Relaxed structures from a DFT study of Cu on Cd's site in CdTe (F-43m)

They can include metastable forms, forms that only their symmetry keeps from distorting, and reference structures, such as a clean host or a free molecule. Many lattices were held, and may come from another functional. Learned potentials proposed many of the starting structures, and made any amorphous part.

A supercell with the defect (107 Cd, 1 Cu and 108 Te atoms, charge -1), relaxed in r2SCAN:
216
Lattice="0 0 19.6721 0 19.6724 0 -19.6724 0 0" pbc="T T T"
Cd -13.138 0 0
Cd -6.535 0 0
Cd -16.461 3.212 0.046
Cd -9.836 3.273 0
Cd -13.131 6.542 0.004
Cd 0 6.535 0
Cd -16.4 9.837 0
Cd -9.836 9.836 0
Cd -3.273 9.837 0
Cd -6.542 13.13 0.003
Cd 0 13.138 0
Cd -9.836 16.4 0
Cd -3.213 16.46 0.045
Cu 0 19.67 0.001
Te -18.163 1.51 1.509
Te -1.511 18.162 1.51
Te -11.48 1.638 1.638
Te -4.898 1.636 1.637
Te -14.776 4.897 1.629
Te -8.193 4.914 1.639
Te -1.636 4.898 1.637
Te -18.035 8.192 1.638
Te -11.48 8.191 1.636
Te -4.913 8.193 1.639
Te -14.758 11.479 1.639
Te -8.191 11.48 1.636
Te -1.638 11.481 1.638
Te -18.036 14.775 1.636
Te -11.478 14.758 1.639
Te -4.897 14.775 1.629
Te -14.774 18.036 1.637
Te -8.191 18.035 1.638
Cd -16.461 0.047 3.212
Cd -19.626 3.212 3.212
Cd -0.047 16.46 3.212
Cd -3.212 19.627 3.212
Cd -9.836 0 3.273
Cd -13.129 3.276 3.276
Cd -6.54 3.266 3.266
Cd -16.397 6.544 3.276
Cd -3.265 6.541 3.265
Cd -9.836 6.554 3.274
Cd -13.119 9.836 3.274
Cd -6.553 9.836 3.274
Cd 0 9.837 3.272
Cd -16.407 13.132 3.265
Cd -9.836 13.119 3.274
Cd -3.277 13.129 3.275
Cd -13.132 16.407 3.265
Cd -6.544 16.397 3.276
Te -14.775 1.629 4.897
Te -8.193 1.639 4.914
Te -1.636 1.636 4.899
Te -18.043 4.897 4.897
Te -11.478 4.915 4.915
Te -4.915 4.915 4.916
Te -14.758 8.194 4.915
Te -8.195 8.196 4.916
Te -1.639 8.193 4.914
Te -18.033 11.479 4.914
Te -11.476 11.476 4.916
Te -4.914 11.478 4.915
Te -14.757 14.757 4.915
Te -8.194 14.757 4.915
Te -1.629 14.775 4.897
Te -18.036 18.036 4.898
Te -11.478 18.034 4.914
Te -4.897 18.043 4.897
Cd -13.131 0.005 6.541
Cd 0 0 6.535
Cd -16.397 3.276 6.544
Cd -3.265 3.266 6.541
Cd -19.669 6.542 6.542
Cd -0.004 13.131 6.541
Cd -16.407 16.407 6.54
Cd -3.276 16.397 6.544
Cd -6.542 19.669 6.542
Cd -9.836 3.275 6.554
Cd -13.118 6.555 6.554
Cd -6.552 6.553 6.553
Cd -16.399 9.837 6.553
Cd -9.836 9.836 6.554
Cd -3.274 9.836 6.554
Cd -13.12 13.12 6.552
Cd -6.555 13.118 6.554
Cd -9.836 16.399 6.554
Te -18.035 1.637 8.192
Te -11.48 1.635 8.192
Te -4.914 1.639 8.194
Te -14.758 4.915 8.194
Te -8.195 4.916 8.197
Te -1.639 4.914 8.194
Te -18.037 8.192 8.192
Te -11.476 8.196 8.196
Te -4.915 8.196 8.197
Te -14.756 11.476 8.196
Te -8.196 11.476 8.196
Te -1.635 11.481 8.192
Te -18.033 14.758 8.193
Te -11.476 14.756 8.196
Te -4.915 14.757 8.195
Te -14.758 18.033 8.193
Te -8.192 18.037 8.192
Te -1.637 18.035 8.192
Cd -16.4 0 9.836
Cd -9.836 0.001 9.836
Cd -3.273 0 9.836
Cd -13.119 3.275 9.836
Cd -6.553 3.275 9.836
Cd 0 3.273 9.836
Cd -16.399 6.554 9.836
Cd -9.836 6.555 9.836
Cd -3.274 6.554 9.836
Cd -13.118 9.836 9.835
Cd -6.555 9.836 9.836
Cd 0 9.836 9.836
Cd -16.398 13.119 9.835
Cd -9.837 13.117 9.836
Cd -3.274 13.119 9.836
Cd -13.119 16.399 9.835
Cd -6.554 16.399 9.836
Cd 0 16.4 9.836
Te -14.758 1.639 11.479
Te -8.191 1.635 11.481
Te -1.637 1.637 11.481
Te -18.033 4.914 11.479
Te -11.476 4.916 11.476
Te -4.914 4.914 11.479
Te -14.756 8.196 11.476
Te -8.196 8.195 11.476
Te -1.634 8.191 11.481
Te -18.037 11.481 11.48
Te -11.476 11.476 11.476
Te -4.915 11.476 11.476
Te -14.757 14.757 11.478
Te -8.196 14.756 11.476
Te -1.639 14.758 11.479
Te -18.034 18.034 11.481
Te -11.48 18.037 11.48
Te -4.914 18.033 11.479
Cd -6.542 0.004 13.131
Cd 0 0 13.138
Cd -16.407 3.266 13.131
Cd -9.836 3.275 13.118
Cd -3.275 3.276 13.129
Cd -0.004 6.541 13.131
Cd -13.12 6.553 13.119
Cd -6.554 6.555 13.118
Cd -16.399 9.836 13.118
Cd -9.837 9.836 13.117
Cd -3.274 9.836 13.119
Cd -19.668 13.131 13.131
Cd -13.118 13.118 13.117
Cd -6.554 13.119 13.119
Cd -16.396 16.396 13.128
Cd -9.836 16.398 13.118
Cd -3.266 16.406 13.131
Cd -13.131 19.669 13.13
Te -18.035 1.636 14.774
Te -11.479 1.639 14.758
Te -4.896 1.628 14.776
Te -14.757 4.916 14.757
Te -8.194 4.914 14.758
Te -1.627 4.895 14.777
Te -18.033 8.194 14.759
Te -11.476 8.196 14.757
Te -4.914 8.194 14.758
Te -14.757 11.477 14.758
Te -8.196 11.475 14.756
Te -1.639 11.479 14.758
Te -18.043 14.775 14.775
Te -11.478 14.757 14.757
Te -4.916 14.756 14.756
Te -14.775 18.043 14.775
Te -8.194 18.033 14.758
Te -1.636 18.035 14.774
Cd -9.837 0 16.399
Cd -13.132 3.266 16.406
Cd -6.543 3.276 16.396
Cd -16.407 6.541 16.406
Cd -3.275 6.543 16.396
Cd -9.836 6.554 16.398
Cd -13.119 9.836 16.398
Cd -6.554 9.836 16.398
Cd 0 9.837 16.4
Cd -16.396 13.129 16.396
Cd -9.836 13.118 16.398
Cd -3.266 13.132 16.406
Cd -13.128 16.396 16.396
Cd -6.542 16.406 16.405
Cd -3.211 0.045 16.46
Cd -0.046 3.211 16.461
Cd -19.626 16.46 16.459
Cd -16.46 19.627 16.46
Te -14.773 1.636 18.036
Te -8.191 1.637 18.035
Te -18.035 4.898 18.036
Te -11.478 4.914 18.034
Te -4.896 4.896 18.044
Te -14.758 8.193 18.034
Te -8.191 8.191 18.038
Te -1.637 8.191 18.035
Te -18.034 11.481 18.035
Te -11.48 11.48 18.038
Te -4.914 11.478 18.033
Te -14.775 14.775 18.044
Te -8.194 14.758 18.033
Te -1.637 14.773 18.035
Te -11.48 18.035 18.035
Te -4.899 18.035 18.035
Te -1.508 1.507 18.164
Te -18.163 18.162 18.162
Cd -3.211 3.211 19.626
Cd -16.46 16.46 19.625
Cd -6.541 6.541 19.668
Cd -13.131 13.131 19.669
